Compound  Space group  Theory  Remark  Direct-transition absorption onset at α = 1 × 10⁴ cm⁻¹ [eV]  Computed offset of the absorption onset above the band gap [eV]  Direct-transition absorption onset at α = 10 × 10⁴ cm⁻¹ [eV]  Linear absorption coefficient (direct transitions, 589 nm) [per μm]  Ideal solar cell efficiency for a 0.5 μm thick absorber with direct absorption only [%]
monoclinic Rb2Nd(NO3)5·4H2O  #9  r²SCAN shifted to the HSE06 gap  4f levels left out  5.83  0.19  6.51  0.00  0.0
triclinic Tl2U3WO12  #2  r²SCAN+U shifted to the HSE06 gap  -  4.11  1.25  4.49  0.00  0.9
monoclinic BaMnFeF7  #15  r²SCAN+U shifted to the HSE06 gap  -  2.81  0.00  3.35  0.00  4.4
HgNiF6  R-3  r²SCAN+U shifted to the HSE06 gap  -  3.40  0.06  3.57  0.00  1.7
trigonal Y6MgSi2Se14  #143  r²SCAN shifted to the HSE06 gap  -  3.02  0.28  3.38  0.00  4.3
C7H5KOS  C2/c  r²SCAN+rVV10 shifted to the HSE06 gap  -  3.70  0.21  3.86  0.00  0.7
monoclinic HgGa2Br8  #12  r²SCAN+rVV10 shifted to the HSE06 gap  -  3.35  0.14  3.70  0.00  2.0
Cs4UO5  I4/m  r²SCAN shifted to the HSE06 gap  -  3.86  0.05  4.35  0.00  0.1
rhombohedral K2TlScBr6  #146  r²SCAN+rVV10 shifted to the HSE06 gap  -  4.07  0.09  4.11  0.00  0.0
Cs3Nd2SmS6  C2/m  r²SCAN+rVV10 shifted to the HSE06 gap  4f levels left out  3.41  0.42  3.57  0.00  1.5
triclinic C11H11N5O4  #2  r²SCAN+rVV10 shifted to the HSE06 gap  -  3.49  0.01  3.50  0.00  1.3
FrMn(HSO4)(SO4)·2H2O  P1  r²SCAN+U shifted to the HSE06 gap  -  7.45  1.94  7.92  0.00  0.0
tetragonal Li2CaTa2O7  #139  r²SCAN shifted to the HSE06 gap  -  4.90  1.24  5.10  0.00  0.0
monoclinic CsMnF4·2H2O  #15  r²SCAN+U shifted to the HSE06 gap  -  4.17  0.06  6.77  0.00  0.0
monoclinic CdMnH2F8  #12  r²SCAN+U+rVV10 shifted to the HSE06 gap  -  5.74  0.69  6.28  0.00  0.0
trigonal RaMnPoO6  #149  r²SCAN shifted to the HSE06 gap  -  3.16  0.24  3.68  0.00  3.3
triclinic KAu(SO4)2  #2  r²SCAN shifted to the HSE06 gap  -  3.74  0.32  3.94  0.00  0.5
tetragonal Sr4PbCl10  #87  r²SCAN+rVV10 shifted to the HSE06 gap  -  5.86  0.14  5.89  0.00  0.0
trigonal CsCr(SeO4)2  #147  r²SCAN shifted to the HSE06 gap  -  5.15  0.33  6.32  0.00  0.0
rhombohedral RbMgH3  #166  r²SCAN shifted to the HSE06 gap  -  4.81  0.98  5.61  0.00  0.0
orthorhombic Y2HfO5  #62  r²SCAN shifted to the HSE06 gap  -  5.50  0.21  6.08  0.00  0.0
triclinic C13H10BrN3O2  #2  r²SCAN+rVV10 shifted to the HSE06 gap  -  3.92  0.05  3.94  0.00  0.1
monoclinic ZrMo2O8  #12  r²SCAN+rVV10 shifted to the HSE06 gap  -  4.48  0.19  4.77  0.00  0.0
trigonal Rb2PtHgH6  #164  r²SCAN+rVV10 shifted to the HSE06 gap  -  4.06  1.18  4.32  0.00  1.0
RbNp(PO4)2  P-3  r²SCAN shifted to the HSE06 gap  -  3.16  0.03  3.97  0.00  1.4
Al2Si2O5(OH)4  Cc  r²SCAN+rVV10 shifted to the HSE06 gap  -  7.32  0.18  9.16  0.00  0.0
orthorhombic K3SnIrCl8  #31  r²SCAN+rVV10 shifted to the HSE06 gap  -  3.30  0.23  4.52  0.00  1.6
CaBiInBr6  P-31c  r²SCAN+rVV10 shifted to the HSE06 gap  -  3.12  0.08  3.28  0.00  3.2
monoclinic RbTl2PuF6  #14  r²SCAN shifted to the HSE06 gap  -  3.66  0.83  6.86  0.00  2.5
tetragonal Cu2CoCl4  #121  r²SCAN+U shifted to the HSE06 gap  -  3.12  0.07  3.18  0.00  3.3
SrPb3Br8  R-3m  r²SCAN+rVV10 shifted to the HSE06 gap  -  3.91  0.26  4.74  0.00  0.1
Na2InCl5  Cmcm  r²SCAN+rVV10 shifted to the HSE06 gap  -  4.38  0.15  5.04  0.00  0.0